Computed values

lanthanum manganese oxide La$_{2}$MnO$_{4}$ (I4/mmm, tetragonal) / AM05 / computed band gap: 0.0 eV
InZnAsTe (R3m, rhombohedral) / LDA (remark: doubtful: the gap is so narrow that the bands may be inverted) / hole effective mass m$_{h}$* harmonically averaged over directions: 0.392 m₀
MnFeNi$_{2}$ intermetallic (Pmmm, orthorhombic), under uniaxial strain of +1.5% in the [001] direction / PBEsol (remark: not the ground state) / mean atomic volume: 11 A^3/atom
lead cadmium selenide PbCd$_{4}$Se$_{5}$ (I-4, tetragonal) / r2SCAN / shear modulus (VRH average): 8.03 GPa / aggregate Young's modulus Y (VRH): 22.79 GPa / C11: 56.05 GPa / C12: 41.76 GPa / C13: 43.19 GPa
uranium nickel phosphide UNi$_{2}$P$_{2}$ (I4/mmm, tetragonal) / r2SCAN / total magnetic moment per atom: 0.5 Bohr magnetons per atom
CsK2Ag3C6 (C2/m) / r²SCAN+rVV10 / computed band gap: 2.7 eV
ZnY$_{2}$Cu$_{2}$ intermetallic (P4/mbm, tetragonal) / r2SCAN (remark: doubtful) / density of states within about 0.2 eV of the Fermi energy: 0.776 states/eV per atom
Ru$_{2}$CoNi$_{2}$Al$_{3}$ intermetallic (R3m, rhombohedral) / r2SCAN / total magnetic moment per atom: 0.4 Bohr magnetons per atom